(110)-oriented BeGeSb2 surface (space group I-42d), 4.1 Å film; GGA-PBEsol; surface energy σ: 0.66 J m⁻²
(001)-oriented CuLaZr surface (space group Cmcm), 7.4 Å film; r2SCAN+D3(BJ); E_vac − EF: 3.47 eV
Ti2WCo9 (space group R3m), neutral Ti-on-Co antisite (site 1 of 3), 36-atom cell, from the pure elements; PET-OMat-S (machine-learned potential); defect formation energy: 0.30 eV
O4PuSr (space group R-3m); LDA+U (remark: doubtful); calculated electronic band gap: 0.00 eV